Calculations on ZnMoO4 (P2/c) with r2SCAN+rVV10 yield a bulk modulus B of 158 GPa.
With r2SCAN+rVV10, we obtain for wurtz-stannite Cu2MgSiSe4 a highest AO figure of merit for longitudinal acoustic waves of 6.85 10⁻¹⁵ s³/kg, a max. Brillouin FOM (n⁷p²/ρv) of 139 10⁻⁹ m² s/kg, a mean refractive index change per unit pressure of -0.32 10⁻³ per GPa and a max. stress optical coefficient (SOC) of 26.67 per TPa.
Calculations on YAu8Al4 (I4/mmm) with r²SCAN yield a magnetization M of 0.00 μ_B/atom.
Calculations on MnMoN2 (Pbcm) with Boltzmann equation in r2SCAN (remark: without scattering by spins) yield a highest-to-lowest directional ratio of lattice thermal conductivity κl at 300 K obtained by solving the BTE with r2SCAN force constants of 2.40, a lattice thermal conductivity along the least conductive direction at 300 K (BTE, r2SCAN) of 10.53 W/(m·K) and a κl,avg at T = 300 K (r²SCAN) of 20.2 W/(m·K).